Computed values

Fe2BrF5 [Amm2] was studied in r2SCAN+U, where its theoretical density equals 3.60 g/cm^3 and its ΔE vs. competing phases equals 38 meV atom⁻¹. Bi3 Cd3 La1 [R-3, No. 148] was studied in r2SCAN, where its total magnetic moment per atom equals 0.0 μ_B/atom. Within r2SCAN+U, Mn1 O6 Sn1 W1 [P42nm, No. 102] is found to have a theoretical density of 7.10 g/cm^3 and a ΔE vs. competing phases of 82 meV atom⁻¹. Li2MoO4 (lithium molybdate) [R-3, No. 148] was studied in HSE06, where its theoretical minimum vertical gap between the valence and conduction bands equals 6.00 eV. Within r2SCAN+U, Mn4 O5 Sr1 [C2, No. 5] is found to have a total magnetic moment per atom of 0.5 μ_B/atom. cesium bismuth bromide perovskite was studied in PBE, where its total magnetic moment per atom equals 0.0 μ_B/atom. Within r2SCAN+rVV10, Al1 Cl6 Lu1 [C2, No. 5] is found to have a total magnetic moment per atom of 0.0 μ_B/atom. Within HSE06, Al2 H3 Rb2 [C2/m, No. 12] is found to have a theoretical minimum vertical gap between the valence and conduction bands of 1.02 eV. Ge1 Li1 Mn2 [F-43m, No. 216] was studied in r2SCAN, where its volume equals 14 Å3/atom. Within r2SCAN, LiBO2 (lithium metaborate) [R32, No. 155] is found to have a total magnetic moment per atom of 0.0 μ_B/atom. EuMg2F6 [Fm-3m] was studied in r2SCAN, where its total magnetic moment per atom equals 0.8 μ_B/atom. Cs2TiS4 [C2221] was studied in r2SCAN+rVV10, where its volume equals 28 Å3/atom. Within r2SCAN+rVV10, TeO2 (tellurium dioxide) [P-421m, No. 113] is found to have a B_0 of 42 GPa. In the lab, TeO2 (paratellurite, P41212) shows a bulk modulus of 43.7 GPa (298 K, adiabatic). Within r2SCAN, H2 Li1 V1 [P4/mmm, No. 123] (NM calculation) is found to have a volume of 8 Å3/atom. PtBr2 [R-3m] was studied in r2SCAN+rVV10, where its theoretical minimum vertical gap between the valence and conduction bands equals 0.96 eV. Li2MgZnSb2 [P-4m2] was studied in HSE06, where its theoretical energy gap equals 1.5 eV.